{"formula": "La9CSb5O4", "sg": "P4/n", "xc": "r2SCAN+rVV10", "La 5d orbital occupancy per atom": 1.7, "occupied La 5d band centre relative to E_F [eV]": -2.93, "La 4f orbital occupancy per atom": 0.2, "occupied La 4f band centre relative to E_F [eV]": -2.44, "C 2p orbital occupancy per atom": 3.0, "occupied C 2p band centre relative to E_F [eV]": -1.14}
{"formula": "tetragonal NbNi5Zn4", "sg": "No. 123", "xc": "DFT (r2SCAN)", "Nb 4d orbital occupancy per atom": 4.4, "occupied Nb 4d band centre relative to E_F [eV]": -2.54, "Ni 3d orbital occupancy per atom": 9.0, "occupied Ni 3d band centre relative to E_F [eV]": -1.91, "Zn 3d orbital occupancy per atom": 10, "occupied Zn 3d band centre relative to E_F [eV]": -7.45}
{"formula": "tetragonal Sr2MgPd4Ge3", "sg": "No. 115", "xc": "DFT (r2SCAN)", "Pd 4d orbital occupancy per atom": 9.4, "occupied Pd 4d band centre relative to E_F [eV]": -3.43, "Ge 4s orbital occupancy per atom": 1.6, "occupied Ge 4s band centre relative to E_F [eV]": -8.73, "Ge 4p orbital occupancy per atom": 3.2, "occupied Ge 4p band centre relative to E_F [eV]": -2.92}
{"formula": "monoclinic C2H4N4S", "sg": "No. 14", "xc": "r2SCAN+rVV10", "C 2p orbital occupancy per atom": 2.0, "normalized first moment of the occupied C 2p projected density of states about the VBM [eV]": -6.58, "H 1s orbital occupancy per atom": 0.5, "normalized first moment of the occupied H 1s projected density of states about the VBM [eV]": -8.14, "N 2p orbital occupancy per atom": 3.9, "normalized first moment of the occupied N 2p projected density of states about the VBM [eV]": -5.05}
{"formula": "monoclinic Mg2Pt2Zn3", "sg": "No. 12", "xc": "DFT (r2SCAN)", "Pt 5d orbital occupancy per atom": 9.5, "occupied Pt 5d band centre relative to E_F [eV]": -3.47, "Zn 3d orbital occupancy per atom": 10, "occupied Zn 3d band centre relative to E_F [eV]": -7.44}
{"formula": "cubic KRaEuWO6", "sg": "No. 216", "xc": "DFT (r2SCAN)", "K 3p orbital occupancy per atom": 6.0, "normalized first moment of the occupied K 3p projected density of states about the VBM [eV]": -12.07, "Eu 5d orbital occupancy per atom": 1.3, "normalized first moment of the occupied Eu 5d projected density of states about the VBM [eV]": -2.87, "Eu 4f orbital occupancy per atom": 6.2, "normalized first moment of the occupied Eu 4f projected density of states about the VBM [eV]": -0.96}
{"formula": "monoclinic AgGaAl2", "sg": "No. 15", "xc": "DFT (r2SCAN)", "Ag 4d orbital occupancy per atom": 9.7, "occupied Ag 4d band centre relative to E_F [eV]": -5.92, "Ga 4s orbital occupancy per atom": 1.2, "occupied Ga 4s band centre relative to E_F [eV]": -6.01, "Ga 4p orbital occupancy per atom": 2.2, "occupied Ga 4p band centre relative to E_F [eV]": -4.31}
{"formula": "VCoGe", "sg": "Pnma", "xc": "DFT (r2SCAN)", "Ge 4p orbital occupancy per atom": 3.2, "occupied Ge 4p band centre relative to E_F [eV]": -3.85}
{"formula": "Rb4Ba2SnSb4", "sg": "Cc", "xc": "r2SCAN+rVV10", "Rb 4p orbital occupancy per atom": 6.0, "normalized first moment of the occupied Rb 4p projected density of states about the VBM [eV]": -11.96, "Ba 5p orbital occupancy per atom": 6.0, "normalized first moment of the occupied Ba 5p projected density of states about the VBM [eV]": -13.69, "Sn 5s orbital occupancy per atom": 1.4, "normalized first moment of the occupied Sn 5s projected density of states about the VBM [eV]": -7.52}
{"formula": "orthorhombic SrRhZn4", "sg": "No. 51", "xc": "DFT (r2SCAN)", "Rh 4d orbital occupancy per atom": 9.0, "occupied Rh 4d band centre relative to E_F [eV]": -2.42, "Zn 3d orbital occupancy per atom": 10, "occupied Zn 3d band centre relative to E_F [eV]": -7.31}
{"formula": "tetragonal CaPd8", "sg": "No. 139", "xc": "DFT (r2SCAN)", "Pd 4d orbital occupancy per atom": 9.4, "occupied Pd 4d band centre relative to E_F [eV]": -2.33}
{"formula": "monoclinic AgFe2S3", "sg": "No. 14", "xc": "DFT (r2SCAN)", "Ag 4d orbital occupancy per atom": 9.8, "normalized first moment of the occupied Ag 4d projected density of states about the VBM [eV]": -3.36, "Fe 3d orbital occupancy per atom": 6.3, "normalized first moment of the occupied Fe 3d projected density of states about the VBM [eV]": -3.32, "S 3p orbital occupancy per atom": 4.9, "normalized first moment of the occupied S 3p projected density of states about the VBM [eV]": -3.41}